Calculated properties

At the r²SCAN+rVV10 level, NaSb5S8 (space group P-1) shows a ρ of 4.13 g/cm³ and an energy of cohesion of 3.28 eV atom⁻¹.